DFT results

triclinic La2W2O9, substitutional Ta on the W site (Ta_W) (5-fold site), 1/4 substitution
functional: HSE06
lattice constant a: 7.041 Å
lattice constant b: 7.453 Å
lattice constant c: 7.265 Å
mean distance from the doped site to its 5 nearest neighbours: 1.919 Å
change in volume per atom: 0.823 %

TiAuAl(11-20) surface (P-6m2, #187), 8.7 Å thick film
functional: HSE06
calculated band gap: 0.0 eV

In4TeSe2S (P2/m, #10)
functional: HSE06+D3
mean distance from In to its 4 nearest neighbours: 2.693 Å

CaSc4Pd5(110) surface (P4/mmm, #123), 4.7 Å thick film
functional: r2SCAN
work function: 3.2 eV

Li5CuO4 (C2/m, #12), neutral vacant Cu site (Va_Cu), 40-atom supercell
functional: PBEsol
net spin moment of the cell: 3 μB
largest spin moment on one atom: 0.545 μB

Sc8InS4 (I4/m, #87), neutral vacant Sc site (Va_Sc) (site 1 of 2), 26-atom supercell
functional: r2SCAN
mean outward shift of the defect site's first shell of neighbours: -0.261 Å
largest shift of a host atom: 0.317 Å

CsLiHgTe2 (I-4m2, #119), substitutional Mn on the Li site (Mn_Li), 1/5 substitution
functional: r2SCAN
lattice constant a: 4.736 Å
lattice constant c: 15.71 Å
mean distance from the doped site to its 4 nearest neighbours: 2.793 Å
change in volume per atom: 2.592 %

BaSr3Po4 (Pm-3m)
functional: PBEsol
hole mass (harmonic mean over directions): 0.243 m_e
shear modulus (Hill average): 17.78 GPa
Young's modulus (Hill average): 44.70 GPa
highest zone-centre vibration of the computed cell: 111.0 cm⁻¹
energy of mixing from BaPo and SrPo in the Fm-3m structure: 14.41 meV/atom
Poisson's ratio (Hill average): 0.257

Cr3CAs(110) surface (Cmcm, #63), 5.6 Å thick film
functional: HSE06
remark: not the ground state
magnetic moment: 1.8 μB/atom

VMoIr10 (Imm2, #44)
functional: PBEsol
volume: 14 Å³/atom

Mo2RhNi (I4/mmm, #139)
functional: LDA
elastic constant C13: 231.0 GPa
elastic constant C33: 433.4 GPa
elastic constant C44: 171.8 GPa
Poisson's ratio (Hill average): 0.314
longitudinal speed of sound in a polycrystal: 6.506 km/s
transverse speed of sound in a polycrystal: 3.386 km/s

BeCuGaSe3(010) surface (Cm, #8), 7.7 Å thick film
functional: r2SCAN
electron affinity: 3.6 eV

TiIrAl3 (Pm-3m, #221), neutral H at an interstitial site (H_i), 30-atom supercell
functional: BLYP
density of states within about 0.4 eV of the Fermi level: 0.754 states/eV per atom
spin polarisation near the Fermi level: 38.18 %
net spin moment of the cell: 5.76 μB
largest spin moment on one atom: 0.795 μB

MgP4 (P2_1/c, #14), substitutional Sn on the P site (Sn_P) (4-fold site), 1/32 substitution
functional: HSE06
calculated widest gap near the Fermi level: 0.657 eV
calculated gap between filled and empty levels: 0.657 eV
net spin moment of the cell: 1 μB
largest spin moment on one atom: 0.193 μB

Mg6Pt8ZnCd (Cmmm, #65)
functional: BLYP
remark: doubtful: it includes the strain energy of another functional's geometry
energy of mixing from Mg3Pt4Zn and Mg3Pt4Cd in the I4/mmm structure: 2.339 meV/atom

B19 WIr (Pmma), (110) surface, 3.5 Å film
functional: vdW-DF-C09
work function: 4.2 eV

TaNb3Cr3 (P6mm, #183)
functional: MS-B86bl
density of states within about 0.4 eV of the Fermi level: 0.936 states/eV per atom

Ga5PSb4(010) surface (Imm2, #44), 10.6 Å thick film
functional: LDA
ionization potential: 4.8 eV

Zr4WZn3(110) surface (P4/mmm, #123), 4.7 Å thick film
functional: MACE-MPA-0 (machine-learned potential)
surface energy: 1.6 J/m2

RbSrCl2Br (P4/mbm), (100) surface, 11.4 Å film
functional: WC
calculated smallest direct gap: 4.232 eV

Co4CuSe8 (F-43m), (001) surface, 9.8 Å film
functional: r2SCAN+rVV10
work function: 5.6 eV

La2YRhPd2Sn3 (Amm2), (010) surface, 13.1 Å film
functional: r2SCAN+SOC
density of states within about 0.2 eV of the Fermi level: 0.491 states/eV per atom

Mg6ZnIn2 (P-62m, #189), substitutional Cu on the Mg site (Cu_Mg) (12-fold site), 1/18 substitution
functional: HSE06
density of states within about 0.4 eV of the Fermi level: 0.341 states/eV per atom

TaAu5(100) surface (C2/m, #12), 11.9 Å thick film
functional: HSE06
calculated band gap: 0.0 eV